First-principles data

- reaction TaCp(CO)4* → Ta(CO)4* + (Cp)* on Al-terminated Al3Ta(110): harmonic transition-state theory on RPBE//rev-vdW-DF2 (remark: the reactant is unbound in this method, so this means little) log10 k_fwd (s⁻¹) at 200 °C 8.0, log10 k_fwd (s⁻¹) at 300 °C 9.0, log10 k_fwd (s⁻¹) at 400 °C 9.6
- O vacancy near the interface of SiO2 on Si3N4, 4.1 Å into the amorphous SiO2 from interface 2, at a site bonded to 2 Si: HSE06 (remark: one site in one model; includes a wider rearrangement of the stack; not converged with the cell's size; this method missed its lab check) effective Hubbard correlation energy U of the defect at charge -1 0.31 eV
- carbon–chlorine neutral-atom pair in isolation, lowest electronic state found, relative to the separate atoms: scalar-relativistic r2SCAN (remark: not checked against measurements) interaction energy at a separation of 0.8 Å 67.86 eV, interaction energy at a separation of 0.9 Å 37.70 eV, interaction energy at a separation of 1 Å 19.37 eV, interaction energy at a separation of 1.1 Å 8.543 eV, interaction energy at a separation of 1.2 Å 2.282 eV, interaction energy at a separation of 1.3 Å -1.236 eV
- reaction Ru(tmm)(CO)3* + O* → Ru(tmm)(CO)2* + CO2* on Ru(0001) precovered with 10.1 O per nm², 1.59 nm² cell, tmm: trimethylenemethane: harmonic transition-state theory on RPBE//rev-vdW-DF2 (remark: the barrier may be far too high, as the path may not begin at the reactant's lowest pose; the barrier may be too low, as DFT didn't follow the whole path; DFT didn't follow the whole path; may be too fast, as any rise to the separated fragments isn't counted) base-10 logarithm of the per-site forward rate constant in s⁻¹ at 200 °C and unit coverages -5.8, base-10 logarithm of the per-site forward rate constant in s⁻¹ at 300 °C and unit coverages -2.5, base-10 logarithm of the per-site forward rate constant in s⁻¹ at 400 °C and unit coverages -0.2
- wurtzite ZnO with Mg on 50% of the cation sites, with the dopants filling whole columns along c, stress-free, Zn24Mg24O48 cell, single domain: r2SCAN+rVV10 frozen-ion piezoelectric stress coefficient e33 -0.39 C/m², internal-strain contribution to the piezoelectric constant e33 1.90 C/m², elastic constant C33 without internal-strain relaxation 283 GPa
- amorphous In-Ga oxide (In:Ga = 1:5), In atom (bonded to 5 O; 3.94 Å from the defect) at an O vacancy holding two H (charge +2; as one H on metal and a hydroxyl; the missing O was bonded to 1 In and 3 Ga; nearest metals Ga at 1.9 Å, Ga at 2.2 Å, Ga at 2.3 Å, In at 2.5 Å and Ga at 3.6 Å): r2SCAN (remark: such values missed their lab check, which had only other elements; a learned potential made the glass) C_Q(¹¹⁵In) 324 MHz, EFG tensor asymmetry 0.36
- model SiOCH: methylated a-SiO2, 2.8 Si-CH3 nm⁻², 1.4 OH nm⁻², bis(ethylcyclopentadienyl)ruthenium adsorbed on a full inhibitor layer of (dimethylamino)dimethyl(octyl)silane (bound by SiMe2(nOct)(NMe2) + H* → SiC10H23* + C2H7N; 0.7 per nm²), 1.45 nm² cell, gas at 10 Pa: transition-state theory on optB88-vdW//r2SCAN+rVV10 (remark: not checked against measurements; one patch of a glass that a learned potential made; the slab may have a lower form; with estimated vibrations) log10 of the equilibrium site occupancy (fraction of sites) by the intact molecule at 250 °C, neglecting reactions -6.3
- silicon–nickel neutral-atom pair in isolation, lowest electronic state found, classical scattering by the repulsive part of the potential, by centre-of-mass energy: scalar-relativistic CCSD(T) (remark: not checked against measurements; less sure, as one determinant describes the pair poorly) diffusion cross section at 100 eV 2.80 Å², diffusion cross section at 300 eV 1.73 Å², diffusion cross section at 1000 eV 0.863 Å², diffusion cross section at 3000 eV 0.400 Å²
- indium zinc oxide (amorphous, 1 In per 1 Zn), O atom (neighbours Zn at 2.02 Å (which has 3 O), Zn at 2.03 Å (5 O), In at 2.06 Å (5 O), In at 2.15 Å (5 O); 2.67 Å from the defect) at an O vacancy (charge 0; the missing O was bonded to 3 In and 1 Zn; nearest metals Zn at 1.8 Å, In at 2.0 Å, In at 2.5 Å, In at 2.7 Å and Zn at 2.8 Å): r2SCAN (remark: such values missed their lab check; a learned potential made the glass) electric quadrupole coupling constant C_Q of the O-17 nucleus -2.59 MHz, EFG tensor asymmetry 0.83
- Ca2AgSi3 (space group Fmmm), r2SCAN structure, axes a < b < c: PBEsol + Boltzmann transport with a constant mean free path (remark: not checked against measurements) orbital MR (B ⊥ I, Bλ = 100 T nm, three-axis average) 0.86 %, orbital MR (B ⊥ I, Bλ = 1000 T nm, three-axis average) 34 %, relative resistivity change from orbital motion in a longitudinal magnetic field, averaged over three axes at Bℓ = 100 T nm 0.18 %, relative resistivity change from orbital motion in a longitudinal magnetic field, averaged over three axes at Bℓ = 1000 T nm 3.0 %
- slab model of the monoclinic ZrO2 (-101) surface (P21/c, free-standing, 8 cation layers), with 1 × (O replaced by 2 Cl) on each face per 35 Å² cell: one-shot HSE06 on r2SCAN+rVV10 orbitals and geometries (remark: this method missed its lab check; the k-mesh can miss a band edge) ionization energy (IE) from the bulk VBM to the mean vacuum level of the two faces 9.73 eV
- SiBrI* → SiI* + Br* on the Si/Ti-terminated C54-TiSi2(131) surface (lattice parameters a < b < c): RPBE//rev-vdW-DF2 (remark: not checked against measurements; a bond is so stretched that an adsorbate may be little more than its pieces; the surface itself rearranges) ΔE_rxn (species adsorbed separately) 0.19 eV
- Ta4N3 (space group I4/mmm), Ru migration by the vacancy mechanism, an ordered alloy, on Ta's site, paired with a vacancy of Ta, rich limits set by the pure elements or spontaneous vacancies, ignoring other compounds: PBEsol on r2SCAN geometries (remark: the same calculation in r2SCAN missed its lab check; diffusion in real samples may be far faster) diffusion activation energy at the equilibrium vacancy concentration under Ta-rich conditions 4.71 eV, diffusion activation energy at the equilibrium vacancy concentration under N-rich conditions 3.70 eV
- anatase O2Ti, P incorporated on the Ti sublattice (P_Ti): HSE06 (remark: this method missed its lab check) max. stable charge state q 1 e, lowest stable charge state 0.00 e
- bare (100) face of MgO, surface Mg atom (bonded to 5 O, and to Cl of the adsorbate; 0.2 Å above the adsorbate-free surface's top heavy atom) beside reacted HCl (split into Cl (on Mg) and H (on O)), coverage 0.71 per nm²: r2SCAN ΔSCF on r2SCAN+rVV10 geometries (remark: its lab check passed, but had no case like this; other products may be lower) Mg 2p3/2 BE shift from the substrate signal 0.71 eV, initial-state contribution to the Mg 2p3/2 core-level shift relative to the substrate peak 0.51 eV, ΔBE_final(Mg 2p3/2) vs. substrate peak 0.20 eV
- Si0.5Ge0.5(100)-(2×1), with one F on each dimer atom, etch step F2(g) → F (on a further Si and a further Ge) + F (on its neighbour Ge), with the surface's Si-Ge parted (the first reaction of F2 near the Ge-Ge back bond of (*Ge)2(*SiF)GeF), 1.22 nm² cell: HSE06-D3(BJ)//r2SCAN+rVV10 (remark: not checked against measurements; one random arrangement of the alloy) adsorption energy E_ads prior to reaction, with negative values for exothermic adsorption -0.04 eV, reaction energy referenced to the separated reactants -4.69 eV
- the reaction SiH2* → SiH* + H* on Si-terminated Mo3Si(110): rev-vdW-DF2 (remark: this method missed its lab check; the top lies below the separated reactants or products) activation energy from the adsorbed reactant 0.18 eV
- InGaZnO4 (space group P2/m), Ag on Ga's site, Ga and Zn ordered in rows, charge -1, spin 1/2, about Cs symmetry, nucleus: Zn with 5 O at 2.00 to 2.13 Å, 3.12 Å from the atom with the most spin, mean of 2 alike: DD-PBE0 on HSE06 geometries zinc-67 nuclear quadrupole coupling constant (NQCC) -10.4 MHz, Voronoi spin population of the atom -0.002 electrons
- gas-phase reaction Hf(vinyl)Cl3 → HfHCl3 + C2H2: PBE0-D3(BJ) (remark: not checked against measurements; the saddle lies below the separated products) one-step activation enthalpy at 298 K 183.1 kJ/mol, entropy of activation at 298 K and 1 bar (one step) -11 J/(mol K)
- Cl occupying Ir sites at the coincidence-lattice interface of IrAl(110) against Ta-terminated TaN(0001) (WC structure), one impurity atom per 1.14 nm², near-coincidence match of 9:16 surface cells, in-plane rotation 5.9°, misfit accommodated by straining TaN -0.4% and -4.2%: r2SCAN (remark: this method missed its lab check; an idealized interface, with no sites tried inside the TaN; the host has moments that may be an artifact; the conductor would break within itself first) Rice-Wang strengthening energy per solute atom (positive = strengthening, negative = embrittling), solute remaining on the TaN surface -4.45 eV, areal change in work of separation caused by the solute (negative if embrittling), solute on the TaN fracture surface -0.63 J/m²
- cyclo[CH(SiCl)CHCHCHCH]* on Ni-terminated δ-Ni2Si(100) (b < a < c setting): rev-vdW-DF2 (remark: some starts fell apart, so it may be short-lived) minimum bond length from adsorbed-species silicon to surface nickel 2.33 angstrom, d_min(Si_ads-Si_surf) 2.65 angstrom, minimum bond length from adsorbed-species carbon to surface nickel 2.09 angstrom, Cl–Si bond length in the adsorbate 2.17 angstrom, Si–C bond length in the adsorbate 1.99 angstrom, longest intra-adsorbate C-C bond length 1.52 angstrom
- polar Pca2₁ phase of HfO2 with 6.25 cat.% Y and 6.25 cat.% Nb, (001) film at -2% biaxial strain, one quasi-random Hf28Y2Nb2O64 cell, single domain, axis 1 the long one and 3 along the polarization as counted from fluorite: PBEsol (remark: not checked against measurements) elastic tensor component C44 90 GPa, elastic tensor component C55 99 GPa, elastic tensor component C66 146 GPa
- Si(100)-(2×1):H with one H per dimer atom versus amorphous SiO2 with 4.1 OH nm⁻², initial uptake of tricarbonyl(trimethylenemethane)ruthenium after the inhibitor (dimethylamino)trimethylsilane (100 Pa; a layer with a one-molecule gap in each cell wherever it stays), precursor at 10 Pa: transition-state theory on r2SCAN+rVV10 (no better than guessing on published processes) (remark: this method missed its lab check on sticking probabilities; first steps on ideal surfaces, not a film's selectivity; one patch of a glass that a learned potential made; the limits are for a further step that takes 1 s or no time; the reference surface relaxed to a lower form; the slab has a lower form; this approach missed its lab check on selectivity; uptake on H-terminated Si is rough; uptake on SiO2 is rough) lower bound for the base-10 logarithm of the ratio of uptake rates on H-passivated Si versus SiO2 at 250 °C 0.7, upper limit of log10 selectivity (ratio of uptake rates) for H-terminated Si over SiO2 at 250 °C 2.5
- h-BN (space group P63/mmc), Pt on B's site, in the growth that favours it most, with chemical potentials relative to the elements of 0 eV for Pt and -1.77 eV for B: r2SCAN+rVV10 with HSE06 band edges (remark: not converged with the cell's size; not checked against measurements) defect formation energy at the valence band maximum (q = +1) 5.48 eV, defect formation energy at the valence band maximum (q = 0) 7.35 eV, defect formation energy at the valence band maximum (q = -1) 10.50 eV, defect formation energy at the valence band maximum (q = -2) 14.90 eV, energy of defect formation with the Fermi level at the gap centre 7.35 eV
- β-N4Si3, In incorporated on the Si sublattice (In_Si), charge -1, no free-carrier scattering, 1e20 defects/cm³: HSE06 (partly with r2SCAN force constants) + T-matrix and Boltzmann transport (remark: the same calculation in r2SCAN missed its lab check on dopants that give free carriers; the defect's scattering is probably a little low; may not be converged in the phonon mesh; this method makes the pure crystal's conductivity far too high) phonon thermal conductivity normal to the c-axis at 300 K 50.3 W/(m K), lattice contribution to the thermal conductivity in the c direction at 300 K 89.6 W/(m K)
- bare NiAl(110), surface Al atom (bonded to 6 Ni and 3 Al, and to N of the adsorbate; 0.2 Å above the adsorbate-free surface's top heavy atom) beside intact adsorbed SiH2(NMe2)2, coverage 1.08 per nm²: RPBE ΔSCF on r2SCAN+rVV10 geometries (remark: its lab check passed, but had no case like this) Al 2p3/2 BE shift from the substrate signal 0.41 eV
- cubic Mo (space group Im-3m), free-standing 0.67 nm thick (110) film, 3 atomic layers, with 7.1 H atoms/nm² adsorbed in an ordered layer on the top face: PBEsol on rescaled r2SCAN geometries N(EF) per atom of the conductor 0.979 states/(eV atom)
- Nb (space group Im-3m), free-standing 0.66 nm thick (100) film, 4 atomic layers, 300 K, current along [001]: PBEsol on rescaled r2SCAN geometries (remark: not checked against measurements; functionals differ widely on its moments) width-normalized ballistic conductance 11.0 G₀/nm, ballistic conductance per unit cross-sectional area 1.30 ×10¹⁵ S/m², ballistic conductance per unit area relative to bulk 0.659, relative conductivity σ/σ_bulk (constant-τ approximation, same τ for both) 0.380, G↑/(G↑ + G↓) in the ballistic limit (↑ = majority spin) 50 %
- pristine α-Al2O3(0001), O atom (bonded to C and Al, and to Al of the surface) of intact adsorbed AlMe2(OiPr), coverage 0.73 per nm²: PBEsol ΔSCF on r2SCAN+rVV10 geometries (remark: not checked against measurements; at best metastable, as a reacted form is lower) O 1s core-electron binding energy shift (ΔCEBE) from O bonded to both C and Al in an isolated (CH3)2AlOCH(CH3)2 molecule 0.60 eV
- amorphous In-Ga-Zn oxide (In:Ga:Zn = 5:1:6), O atom (bonded to 2 In, 1 Ga and 1 Zn at 1.95 to 2.21 Å), defect-free, quenched sample 4: r2SCAN with semicore states (remark: such values missed their lab check; a learned potential made the glass) electric quadrupole coupling constant C_Q of the O-17 nucleus 0.88 MHz
- an isolated pair of neutral F and Ge atoms, lowest electronic state found, head-on collision, by centre-of-mass energy: scalar-relativistic PBE0 (remark: not checked against measurements) r_min at 1000 eV 0.4135 angstrom, r_min at 3000 eV 0.2694 angstrom
- ζ′-Au5Sn, r2SCAN structure: r2SCAN + SOC Sharvin conductance per unit area through the (0001) plane 0.461 ×10¹⁵ S/m², Sharvin conductance per unit area through the (10-10) plane 0.626 ×10¹⁵ S/m², Sharvin conductance per unit area through the (11-20) plane 0.621 ×10¹⁵ S/m², Sharvin conductance per unit area through the (10-11) plane 0.601 ×10¹⁵ S/m²